Simulation summary

bare Pt(111), surface Pt atom (bonded to 9 Pt, and to Mo of the adsorbate; 0.1 Å above the adsorbate-free surface's top heavy atom; one of 2 alike) beside the adsorbed product of the step MoO2Cl* → MoO2* + Cl* (earlier: MoO2Cl2 dissociates at its bond to Cl), coverage 0.94 per nm² by RPBE ΔSCF on r²SCAN+rVV10 geometries (remark: its lab check passed, but had no case like this; the program warned about the relaxation's electronic state; the product may have lower forms) => core-level Pt 4f7/2 binding energy (from the Fermi level, calibrated to one measured line) 71.43 eV, core-level Pt 4f7/2 binding-energy shift (relative to the substrate's own line) 0.37 eV
O-covered Ir(111) (0.25 ML, fcc sites, 2×2), Pt atom (in C9H15Pt; bonded to 8 C) of the adsorbed product of the step Pt(MeCp)Me3 → C9H15Pt* + H* (Pt(MeCp)Me3 dissociates at a C-H bond of the ring's methyl), adsorption density 0.98 nm⁻² by PBEsol ΔSCF on r²SCAN+rVV10 geometries (remark: its lab check passed, but had no case like this; its calibration, in a metal, may not carry over; the product may have lower forms; less sure for a transition metal in a compound) => core-level Pt 4f7/2 binding energy (from the Fermi level, calibrated to one measured line) 73.05 eV